r2SCAN+rVV10 run on hydroxylated monoclinic ZrO2 (-111) facet with 4.5 μ-OH groups per nm², F atom (bonded to Xe, and to Zr of the surface) of intact adsorbed XeF2, coverage 0.75 × 10¹⁴ cm⁻² (remark: at best metastable, as a reacted form is lower) finished: F–Xe bond length = 2.07 angstrom, fluorine–zirconium bond distance to the surface = 2.36 angstrom, height above the topmost non-hydrogen atom of the adsorbate-free surface = 0.8 angstrom